{"compound": "Nb1 Pt2 S8 Zr1", "space_group": "C2/m", "method": "SevenNet-0 (machine-learned potential)", "remark": "doubtful: it includes the strain energy of another functional's geometry", "ΔH_f [eV per atom]": -0.76}
{"compound": "Na1 Sb1 Se2", "space_group": "C2/c", "method": "hybrid DFT (HSE06)", "ΔH_f [eV per atom]": -0.71}
{"compound": "Ba1 Cu1 O6 Se1", "space_group": "P312", "method": "MACE-MPA-0 (machine-learned potential)", "ΔH_f [eV per atom]": -1.22}
{"compound": "F6 N1 O2 Pd1", "space_group": "Cmmm", "method": "r²SCAN+D3(BJ)", "ΔH_f [eV per atom]": -0.94}
{"compound": "Ga1 Sb3 Te4 Y8", "space_group": "R-3m", "method": "GAM", "remark": "doubtful: it includes the strain energy of another functional's geometry", "ΔH_f [eV per atom]": -0.67}
{"compound": "In3 O1", "space_group": "R-3c", "method": "MACE-MPA-0 (machine-learned potential)", "ΔH_f [eV per atom]": -0.42}
{"compound": "C6H14N4O4Te2", "space_group": "P-1", "method": "r²SCAN+D3(BJ)", "ΔH_f [eV per atom]": -0.36}
{"compound": "C1 Sn1 Ti3", "space_group": "Pm-3m", "method": "RPA@r²SCAN", "ΔH_f [eV per atom]": -0.63}
{"compound": "Co9 Ni1 Ta2", "space_group": "P4/mmm", "method": "SevenNet-0 (machine-learned potential)", "ΔH_f [eV per atom]": -0.14}
{"compound": "Ga1 K1 Te2", "space_group": "I-42d", "method": "TPSS", "remark": "doubtful: it includes the strain energy of another functional's geometry", "ΔH_f [eV per atom]": -0.69}
{"compound": "As2 S1 Se2", "space_group": "C2/m", "method": "rMS-RPBEl", "remark": "doubtful: it includes the strain energy of another functional's geometry", "ΔH_f [eV per atom]": -0.02}
{"compound": "Mo5 W1", "space_group": "P-3m1", "method": "PET-OMAD-S (machine-learned potential)", "ΔH_f [eV per atom]": 0.00}
{"compound": "Cu2 Ge1 Sb2 Sc2 Si1", "space_group": "P-4m2", "method": "PET-OMat-S (machine-learned potential)", "ΔH_f [eV per atom]": -0.40}
{"compound": "In6 S1 Te2", "space_group": "C2/m", "method": "MS0", "remark": "doubtful: it includes the strain energy of another functional's geometry", "ΔH_f [eV per atom]": -0.19}
{"compound": "Nb1 Se2 Te2 Ti1", "space_group": "P3m1", "method": "PET-MAD-S 1.6 (machine-learned potential)", "remark": "doubtful: it includes the strain energy of another functional's geometry", "ΔH_f [eV per atom]": -0.90}
{"compound": "Sr2ReRhO6", "space_group": "R-3", "method": "mBEEF", "remark": "doubtful: it includes the strain energy of another functional's geometry", "ΔH_f [eV per atom]": -2.10}
{"compound": "Cd1 K1 Li1 O2", "space_group": "C2/m", "method": "SevenNet-0 (machine-learned potential)", "ΔH_f [eV per atom]": -1.38}
{"compound": "In7Zn5", "space_group": "Pmm2", "method": "PET-MAD-S 1.6 (machine-learned potential)", "ΔH_f [eV per atom]": 0.09}
{"compound": "Co9 Hf2 Zr1", "space_group": "R-3m", "method": "DFT (r2SCAN)", "remark": "doubtful: a missing or small moment may come from starting with too little spin, or none", "ΔH_f [eV per atom]": -0.10}
{"compound": "S1 Te1 W1", "space_group": "P63mc", "method": "optB88-vdW", "ΔH_f [eV per atom]": -0.44}
{"compound": "Sc2CuGeO5", "space_group": "P3m1", "method": "revTPSS", "remark": "doubtful: it includes the strain energy of another functional's geometry", "ΔH_f [eV per atom]": -2.09}
{"compound": "Nb4Ga4BiSb3", "space_group": "I4mm", "method": "PET-OMat-S (machine-learned potential)", "ΔH_f [eV per atom]": -0.18}
{"compound": "CoCuBi", "space_group": "F-43m", "method": "optPBE-vdW", "ΔH_f [eV per atom]": 0.60}
{"compound": "Au4 Se5 Si2 Te1", "space_group": "Cm", "method": "DFT (r2SCAN)", "ΔH_f [eV per atom]": -0.12}